First-principles data

At the ωB97M-V//ωB97X-D3(BJ) level, a reaction intermediate for the protolytic cleavage MoO2Br2 + N2H4 → MoO2(NH2NH)Br + HBr (gas phase) (singlet, whose only reacting bonds are the old H-N and the new Mo-N) (remark: not checked against measurements) shows an enthalpy change from the free reactants at 298 K of 3.9 kJ mol⁻¹.

At the r2SCAN-D4/SMD//B3LYP-D4 with no outer waters and a literature proton hydration energy level, the aqueous half-reaction [SnCl4(H2O)2] + 2 e⁻ ⇌ [SnCl4]²⁻ + 2 H2O (remark: the same calculation in ωB97M-V/SMD missed its lab check; the method's mean absolute error on like measurements is 0.26 V) shows a standard redox potential (vs. SHE) of 0.10 V.

According to rev-vdW-DF2 on r2SCAN+rVV10 geometries, the reaction Si-O + H2S → Si-SH + H-O of one molecule with one Si-O bond in amorphous carbon-doped silicon oxide (SiCOH) with a methyl/Si molar ratio of two thirds (represented by Si27C18O45H54) (mean over 3 typical bonds) (remark: barely checked against measurements; the glass is a bond-switching model; probably about 0.2 eV too low, to judge by coupled cluster on molecules) has a transition-state energy relative to the gas-phase molecule and pristine glass of 1.84 eV and a ΔE‡ relative to the molecule's lowest minimum beside the bond of 2.04 eV.

According to HSE06, vacant O site near the boundary between non-crystalline HfO2 and non-crystalline In3GaZn2O8 (2.9 Å into the amorphous In3GaZn2O8 from interface 1, at a site bonded to 2 Ga + 2 In) (remark: one site in one model) has a total spin moment in charge state 0 of 0.00 μB and a shortest In-In distance across the vacancy in charge state 0 of 2.89 Å.

At the r2SCAN-D4//ωB97X-D3(BJ) level, the gas-phase dissociative ionization e⁻ + GaH(NMe3) → GaH + NMe3⁺ + 2 e⁻ (remark: not checked against measurements) shows a thermochemical threshold Eth(0 K) of 8.13 eV.

At the transition-state theory on r2SCAN+rVV10 level, the reaction [C2H5O]* + HfCl4 → Cl* + [C2H5O]HfCl3 at a full inhibitor layer of ethanol (bound by EtOH + OH* → C2H5O* + H2O; 5.4 per nm²), less one molecule per cell, on OH-terminated amorphous Al2O3 (7.2 OH nm⁻²) (1.11 nm² cell, gas at 10 Pa) (remark: not checked against measurements; from a constrained structure, not a true saddle; one patch of a glass that a learned potential made; the products lie above the transition state; the slab has a lower form; with estimated vibrations) shows a log₁₀ of the Arrhenius prefactor for the surface reaction starting from the adsorbed state, in s⁻¹, at 250 °C of 13.1 and a log10 of the rate constant from the adsorbed state in s⁻¹ at 250 °C of 2.5.

At the transition-state theory on rev-vdW-DF2//r2SCAN+rVV10 level, the reaction Ru(EtCp)* + H2 → RuH(EtCp)* + H* (with that H on an atom that held the fragment) on amorphous Si3N4 with 4.3 NH2 and 4.3 NH per nm², carrying the product of N-H* + Ru(EtCp)(dmpd) → N-Ru(EtCp)* + Hdmpd (1.16 nm² cell, gas at 10 Pa) (remark: not checked against measurements; a higher saddle may lie on the way; an unconfirmed saddle; from a constrained structure, not a true saddle; includes a rearrangement of the surface; its edge-sharing tetrahedra may be unusually reactive; one patch of a glass that a learned potential made; the precursor's own reaction is doubtful; the product can fall back, so it assumes a further step that takes 1 s; the reference surface relaxed to a lower form; the slab has a lower form) shows a log₁₀ of the net reaction rate per surface site (s⁻¹) at 150 °C, side reactions ignored of -10.3, a log₁₀ of the net reaction rate per surface site (s⁻¹) at 250 °C, side reactions ignored of -10.4, a log₁₀ of the net reaction rate per surface site (s⁻¹) at 350 °C, side reactions ignored of -10.5 and a log₁₀ of the net reaction rate per surface site (s⁻¹) at 450 °C, side reactions ignored of -10.6.

At the r2SCAN level, the Zn-decorated Σ17 [001](530) symmetric tilt GB of bcc-Mo (substituting for Mo, 1.15 solute atoms per nm²) shows a nearest-neighbor Zn-Mo distance (shortest) of 2.50 Å, a Bader charge on the zinc solute of -0.35 e and an additional expansion perpendicular to the boundary plane vs. the clean boundary of -0.02 Å.

At the transition-state theory with Eckart tunneling on ωB97M-V//ωB97X-D3(BJ) level, the homogeneous gas-phase protolytic reaction between HfI4 and N2H4 producing Hf(NH2NH)I3 and HI (remark: this method missed its lab check on rates) shows a log₁₀ of the second-order rate constant (cm³ molecule⁻¹ s⁻¹) in the infinite-pressure limit at 100 °C of -13.0, a log₁₀ of the second-order rate constant (cm³ molecule⁻¹ s⁻¹) in the infinite-pressure limit at 200 °C of -13.1, a log₁₀ of the second-order rate constant (cm³ molecule⁻¹ s⁻¹) in the infinite-pressure limit at 300 °C of -13.2 and a log₁₀ of the second-order rate constant (cm³ molecule⁻¹ s⁻¹) in the infinite-pressure limit at 400 °C of -13.2.

At the harmonic transition-state theory on rev-vdW-DF2 level, MoO(NH)Cl_ads → MoOCl_ads + NH_ads on Mo2N(001) (β phase, Mo/N surface termination) (remark: this method missed its lab check on barriers) shows a log10(kf/s⁻¹) at 200 °C of 3.6, a log10(kf/s⁻¹) at 300 °C of 5.2, a log10(kf/s⁻¹) at 400 °C of 6.3 and a common logarithm of the rate constant of the back reaction in s⁻¹ per site, at 300 °C and unit coverages of 1.1.

According to r2SCAN with HSE06 band edges + a hydrogenic model with r2SCAN's band mass, interstitial Na in GeSi3 (P-4m2) (an ordered alloy) (remark: a lower state may be missing; this method missed its lab check) has an ε(+/0) − Ev of 0.90 eV and an Ec − ε(+/0) of 0.03 eV.

According to r2SCAN, an In atom (bonded to 5 O at 2.06 to 2.40 Å) in low-density a-InGaZnO4 (ρ = 4.75 g/cm³) (defect-free, quenched sample 5) (remark: such values missed their lab check, which had only other elements; a learned potential made the glass) has a C_Q(¹¹⁵In) of 162 MHz and an asymmetry ηQ of the quadrupole coupling tensor of 0.26.

At the HSE06-D3(BJ)//r2SCAN+rVV10 level, the etch step (*O)2Si(OH)2 + HCl(g) → (*O)SiCl(OH)2 + *OH (HCl breaking the Si-O back bond) on amorphous SiO2 (4.1 OH/nm²) (at a site where one Si atom starts bonded to O at 1.60, O at 1.63, O at 1.64, O at 1.64 Å, 1.45 nm² cell) (remark: not checked against measurements; one patch of a glass that a learned potential made; one site of one small amorphous model; the surface is metastable, as it has a lower form) shows a pre-reaction adsorption energy, negative for a bound state of -0.36 eV, a ΔE_rxn (separated reactants → product) of 0.00 eV and a lowest reaction energy found among the sites, separated reactants to product of -0.19 eV.

According to DD-RSH-CAM + a hydrogenic model with r2SCAN's band mass, F on N's site in wurtzite InN (P63mc) (remark: an unsure finite-size correction; this method missed its lab check) has an ε(2+/+) − Ev of 0.66 eV, an Ec − ε(2+/+) of 0.02 eV, an ε(+/0) − Ev of 0.68 eV and an Ec − ε(+/0) of 0.00 eV.

At the PBEsol on rescaled r2SCAN geometries level, a free-standing 0.66 nm thick (112) film of NbP (I41md) (6 atomic layers, unlike faces with the top one Nb-terminated) (remark: functionals differ widely on its moments) shows a DOS at EF of 1.07 states/(eV atom).

At the LDA level, antipolar orthorhombic (Pbca) Hf0.5Zr0.5O2 with Ca on 3.12% of the cation sites and compensating vacancies on 1.56% of the O sites (clamped to the polar phase's (111) plane at +3% biaxial strain, in its own lowest orientation, one quasi-random Zr16Hf15CaO63 cell) (remark: not checked against measurements) shows an energy relative to the polar o-phase (Pca2_1) film of 2.9 meV per formula unit.

According to PBEsol ΔSCF on HSE06 geometries, an O atom (bonded to 3 Si at 1.77 to 1.80 Å; 1.8 Å from the defect's centre; 0.1 Å into the amorphous SiO2 from the interface) at a Si dangling bond (backed by three O) (charge +1; 1.5 Å into the amorphous SiO2 from the interface) in a stack of model 2 of the SiO2/Si(001) interface (remark: atoms' shifts narrowly missed their lab check; one small model of the interface) has an oxygen 1s binding energy minus its average over the interior of the amorphous SiO2 lacking the defect of 1.10 eV, an O 1s binding energy shift due to initial-state effects, relative to the line averaged over the interior of the amorphous SiO2 before the defect is introduced of 2.42 eV and an O 1s CLS, screening part (ref. mean line inside defect-free a-SiO2) of -1.32 eV.

At the transition-state theory on optB88-vdW//r2SCAN+rVV10 level, the reaction [C6H15O3Si]* + Ru(PhEt)(Et-chd) → [C6H15O3Si]Ru(PhEt)* + Et-chd (Ru(PhEt)(Et-chd) = (1-ethyl-1,4-cyclohexadiene)(ethylbenzene)ruthenium) at a full inhibitor layer of trimethoxy(propyl)silane (bound by Si(nPr)(OMe)3 → SiC6H15O3* + ½ H2; 1.9 per nm²), less one molecule per cell, on bare ruthenium(0001) (1.57 nm² cell, gas at 10 Pa) (remark: not checked against measurements; from a constrained structure, not a true saddle; the constraint may raise the top; with estimated vibrations) shows a log10 of the rate constant from the adsorbed state in s⁻¹ at 250 °C of -19.8.

According to BEEF-vdW on rev-vdW-DF2 geometries, an ordered monolayer of the carboxylic acid C5H10O2 (R-COOH → RCOO* + H*, R = butyl, H* on a surface anion) on bare monoclinic WO3(001) (remark: not checked against measurements; a small difference, which magnifies errors; at one density or more, protons moved, so the layer isn't quite the equation's product) has a grafting energy per additional molecule between grafting densities of 1.84 and 3.69 nm⁻² (negative = favourable) of -1.0 eV.

At the spin-polarized r2SCAN+rVV10 on geometries relaxed without spin level, a shorted capacitor of tetragonal (P4mm) BaTiO3 (001) between RuO2-ended SrRuO3(001) electrodes (17 cation planes thick, ending in BaO, cubic perovskite SrRuO3 strained to fit the film, abrupt single-domain model, with La in place of all the outermost cations at its top interface, polarized away from the top interface, reached by spontaneous reversal from the opposite polarity) (remark: the same calculation in HSE06 missed its lab check; sensitive to spin; a band edge is near the Fermi level in r2SCAN+rVV10, so carriers may spill into the film) shows an electron barrier height for polarization directed away from the interface of 0.14 eV, an electron injection barrier at the electrode to which the polarization points of 0.09 eV, a hole SBH at the interface on the tail side of the polarization vector of 2.08 eV and a φBp at the interface where P points from the film into the electrode of 2.13 eV.

At the r2SCAN+rVV10 level, wurtzite GaN with Sc on 33.3% of the cation sites ((0001) film at -2% biaxial strain, one quasi-random Ga32Sc16N48 cell, uniform polarization reversal through the layered hexagonal structure) (remark: this method missed its lab check; real films switch at far lower fields) shows an intrinsic Ec from the steepest slope of the path (forward) of 33.7 MV/cm and a theoretical intrinsic coercivity from the steepest slope of the polarization-reversal path, backward of 33.8 MV/cm.

At the r2SCAN+rVV10 level, wurtzite AlN alloyed with Dy at 4.17% of the cation sites (stress-free, one quasi-random Al46Dy2N48 cell) (remark: the same calculation in HSE06 missed its lab check; 4f levels left out) shows a computed energy band gap (counting any defect levels) of 4.60 eV.

At the optB86b-vdW on r2SCAN geometries level, vacancy-assisted Sn migration in hexagonal Ti5Si3 (P63/mcm, hexagonal) (on Ti's site, paired with a vacancy of Ti) (remark: not checked against measurements; an upper bound; activation energies built on it missed their lab check) shows an activation energy for migration in the [001] direction of 2.50 eV, an upper limit on the migration energy for diffusion in all three dimensions of 3.51 eV and a highest transition-state energy among the impurity hops, referenced to the ground-state impurity–vacancy complex of 0.78 eV.

According to r2SCAN-D4//ωB97X-D3(BJ), gaseous Ir(EtCp)(cod) (name: (1,5-cyclooctadiene)(ethylcyclopentadienyl)iridium) (remark: not checked against measurements) has an IP_vert of 6.84 eV and an adiabatic IP of 6.47 eV.

According to scalar-relativistic ωB97M-V, an isolated pair of neutral Cl and W atoms (lowest electronic state found, spin-unrestricted) (remark: unlike r2SCAN's) has a Nα − Nβ at R = 1.4 Å of 3 and a Nα − Nβ at R = 1.8 Å of 3.

At the LAK on r2SCAN geometries level, an O atom (bonded to 4 Zn; to 5 Zn without the defect; 3.97 Å from the defect) at interstitial H (charge -1; as a hydroxyl; nearest metals Zn at 2.3 Å, Zn at 2.3 Å, Zn at 2.6 Å, Zn at 2.7 Å and Zn at 2.9 Å) in a-InZnO (In:Zn = 1:5) (remark: such values missed their lab check; a learned potential made the glass; it may ionize in a larger cell; metals trap two of the electrons, and in HSE06 such forms are almost never as stable as charge +1) shows a ¹⁷O quadrupole coupling C_Q (eQV_zz/h) of 2.18 MHz.

According to scalar-relativistic LDA, an isolated pair of neutral H and Mn atoms (lowest electronic state found, relative to the separate atoms) (remark: not checked against measurements) has an interatomic potential energy U(r) at r = 0.05 Å of 5046.5 eV, an interatomic potential energy U(r) at r = 0.07 Å of 3202.8 eV, an interatomic potential energy U(r) at r = 0.1 Å of 1901.8 eV, an interatomic potential energy U(r) at r = 0.125 Å of 1345.0 eV, an interatomic potential energy U(r) at r = 0.15 Å of 1001.2 eV and an interatomic potential energy U(r) at r = 0.2 Å of 607.2 eV.

According to HISS, a Si dangling bond (backed by two Si and one Ge, a model of the Pb1 centre) near the interface of SiO2 on Si0.75Ge0.25(001) strained to Si (1.0 Å into the Si0.75Ge0.25 from interface 1, total charge +1, reaction: Si-H + H in a bond of the channel → bare Si + H2) (remark: one path at one site in one model; the H2 is bound to the site; the reactants have a lower arrangement; the same calculation in HSE06 missed its lab check) has an Ea,fwd of 0.80 eV and a reaction energy (negative = exothermic) of 0.24 eV.

At the HSE06 level, W on Hf's site in HfZrO4 (Pc) (net spin 2 μB at charge 0 and 3 μB at charge -1) (remark: from an extrapolated curve; such barriers missed their lab check, and real ones can be far lower) shows a classical electron capture barrier at charge 0 from the configuration coordinate diagram of 0.04 eV and a Marcus barrier for electron capture in charge state 0 of 0.04 eV.

At the HSE06-D3(BJ) on r2SCAN+rVV10 geometries level, one CO molecule on free-standing graphene with a six-atom hole (one ring) whose 6 rim atoms are replaced by N (remark: r2SCAN+rVV10 missed its lab check on the few such cases measured; partly strain, at r2SCAN+rVV10's lattice constant) shows an energy of the penetration transition state with respect to the free gas of 0.22 eV and an activation barrier Ea for the physisorbed species to penetrate the sheet of 0.42 eV.

At the HSE06 on r2SCAN geometries level, Sb_Se at the (111) CTB in cubic ZnSe (F-43m, cubic) (a rotation twin, charge -1) (remark: not checked against measurements) shows a dopant segregation energy at the site closest to the fault plane, taken from the side of the polar fault with the lower dopant energy, negative values meaning segregation is favored of 0.009 eV and a dopant segregation energy at the most favorable site near the fault, taken from the side of the polar fault with the lower dopant energy, negative values meaning segregation is favored of 0.003 eV.

At the ωB97M-V//ωB97X-D3(BJ) level, the gas-phase dissociation GaH2(NEtMe)⁻ → GaH2⁻ + NEtMe (remark: not checked against measurements; the ion is at best metastable) shows a ΔE_diss(0 K) of 2.15 eV.